Crystal; Symmetry; Functional; Aggregate shear-wave velocity VS [km/s]; Debye temperature derived from elastic moduli [K]
Mg₂CdHg₃S₆; #8; PET-OMAD-S (machine-learned potential); 1.702; 197.6
HfTaNbTiO₈; #35; SevenNet-l3i5 (machine-learned potential); 3.230; 470.0
CsRbPt₃S₄; #42; PET-OMat-S (machine-learned potential); 1.052; 116.3
Sc₄AlRu₃; #229; PBE; 3.036; 391.4
Ti₂NbVO₈; #1; PET-OMat-S (machine-learned potential); 4.268; 631.4
Hf₂Ti₂NbC₄N; #44; SevenNet-0 (machine-learned potential); 3.909; 577.6
Tl₄In₃GaSe₈; #111; PET-OMAD-S (machine-learned potential); 1.354; 150.5
KRb₂Au₃Sb₂; #166; LDA; 1.256; 136.8
Fe₂Cu₄PtNi; #38; PET-OMat-S (machine-learned potential); 2.296; 331.8
NbWMo₂; #65; PBEsol; 3.102; 410.9
Si₄GeC₃; #215; PBE; 5.539; 778.1
Hf₂CN; #123; LDA; 3.918; 570.0
MgZn₅O₆; #157; rigid-ion Morse (force field); 2.664; 394.4
Lu3InAl4O12; R3; SevenNet-l3i5 (machine-learned potential); 3.507; 531.3
In₂AlGaP₄; #8; r2SCAN; 3.247; 378.6
Na₄Ta₃SbO₁₂; #2; SevenNet-0 (machine-learned potential); 3.680; 527.8
Au₂BrCl; #109; r2SCAN; 0.535; 60.03
Y3Sb2P; Immm; MACE-MPA-0 (machine-learned potential); 2.783; 304.6
Nb2WV3C3; R3; PET-OMat-S (machine-learned potential); 3.411; 491.8
Y₄InCu₃; #229; PBEsol; 2.455; 291.4
Co3Pd; Pm-3m; MEAM (force field); 4.134; 592.3
hafnium germanate; #14; PBEsol; 3.738; 560.7
ZrAl₂Ru₃; #164; PBEsol; 3.344; 456.5
In₂SiGeO₇; #8; PBEsol; 3.116; 448.3
Sr₆MgCdIr₂O₁₂; #155; MACE-MPA-0 (machine-learned potential); 2.755; 376.0
Al₄As₃Sb; #160; PBE; 3.104; 350.4
Na₃ICl₂; #15; SevenNet-0 (machine-learned potential); 1.921; 212.1
Mn₂Fe₂Co₁₀NiPd; #139; PET-OMat-S (machine-learned potential); 2.962; 434.0
Zn3CdS2SeTe; Cm; Stillinger-Weber (force field); 2.599; 300.1
Bi₄O₄TeSe; #65; SevenNet-0 (machine-learned potential); 1.785; 219.5
Pt₂CoNi₅; #71; MACE-MPA-0 (machine-learned potential); 2.780; 400.3
Al₆N₃As₂P; #157; PET-OMAD-S (machine-learned potential); 3.312; 443.2